DFT results

r²SCAN run on Pd3IrNb4Si4 in Pm, substitutional molybdenum on the niobium site (site 3 of 4), 1/8 substitution finished: ΔE_sub = 1.04 eV
r²SCAN+rVV10 run on TaSe3 in P21/m, substitutional magnesium on the tantalum site (site 2 of 2), 1/8 substitution finished: ΔE_sub = 1.77 eV
r²SCAN run on Hf3Ta2NbC6 in P-3m1, Ti substituting for Hf (site 2 of 2), 1 in 9 finished: ΔE_sub = 0.31 eV
PET-MAD-S 1.6 (machine-learned potential) run on MoNb4CN4 in P3m1, substitutional vanadium on the niobium site (site 2 of 4), 1/16 substitution finished: ΔE_sub = 0.33 eV
HSE run on Rb2PdN2O4Cl2 in Cmce, S substituting for O, 1 in 16 finished: ΔE_sub = 1.91 eV
HSE run on SnCuSb in F-43m, substitutional nickel on the copper site, 1/8 substitution (remark: doubtful: it includes the strain energy of another functional's geometry) finished: ΔE_sub = -0.42 eV
rVV10 run on Cu3YSe3 in R-3, substitutional zinc on the copper site, 1/12 substitution (remark: doubtful: it includes the strain energy of another functional's geometry) finished: ΔE_sub = 0.91 eV
r²SCAN run on GaGe2Bi in I-42d, substitutional arsenic on the germanium site, 1/16 substitution finished: ΔE_sub = -0.07 eV